First-principles data

Q: What does r²SCAN give for AgCu4F7 in Imm2?
A: The elastic constant (C44) is 14.0 GPa, the elastic constant (C55) is 12.2 GPa and the elastic constant (C66) is 17.4 GPa.

Q: What does r²SCAN give for ScMgAg2 in Fm-3m?
A: The colour CIELAB (L*) is 77, the colour CIELAB (a*) is 4, the colour CIELAB (b*) is 5 and the colour CIELAB (C*) is 6.

Task: estimate the r²SCAN result for Ca5AgZn2 in I4/mcm.
Answer: colour CIELAB (L*) 89, colour CIELAB (a*) 0.00, colour CIELAB (b*) -1 and colour CIELAB (C*) 1

Task: estimate the r²SCAN result for Sc3Pt4In4 in Immm.
Answer: resistivity times mean free path along worst axis 35.0 ×10⁻¹⁶ Ω m²

Task: estimate the r²SCAN result for Sc5Ni2Ir in I4/mcm.
Answer: interband ε2 (3 eV) 16 and interband ε2 (5 eV) 7.0

Task: estimate the r²SCAN+U result for Sr6Mn3RuO14 in Amm2.
Answer: magnetic moment 0.0 μB/atom

Q: What does r²SCAN give for CoPt5 in C2/m?
A: The volume is 15 Å³/atom.

Task: estimate the r²SCAN result for YZr3Zn8 in P3m1.
Answer: volume 17 Å³/atom

Q: What does r²SCAN+rVV10 give for Cs2NaTl3Br6 in C2/m?
A: The formation energy is -1.4 eV/atom.

Q: What does r²SCAN+U give for MgVSi2O6 in C2/c?
A: The gap slope with pressure is -7.3 meV/GPa, the theoretical gap slope with log volume is 0.90 eV, the theoretical least direct gap slope with log volume is 0.92 eV, the log moment slope with log volume is 0.21 and the hydrostatic bulk modulus is 122 GPa.

Q: What does r²SCAN+U give for NaPu4Cl10 in I4/m?
A: The nearest neighbours (Pu–Cl) is 2.95 Å and the nearest neighbours (Na–Cl) is 3.00 Å.

Task: estimate the r²SCAN result for Pt5Be4Zn in P4/mmm.
Answer: field gradient Vzz (Zn) -3.00 ×10²¹ V/m², field gradient's asymmetry (Zn) 0.00, quadrupole coupling size (Zn) 8.86 MHz and highest NQR line (Zn) 2.66 MHz